Simulation summary

the reaction HCHO* → CH2* + O* on Mo(110) precovered with 1.8 CH2CHCHCH2 per nm², 1.12 nm² cell; rev-vdW-DF2 (remark: the layer has a lower arrangement that the search missed); stretched C-O bond length in the TS geometry (bond breaking): 1.90 Å; transition-state imaginary-mode wavenumber with immobile slab atoms, sign dropped: 514 1/cm; net charge on the adsorbate at the saddle point (Bader partitioning): -1.30 e; ZPE difference between transition state and initial state: -0.07 eV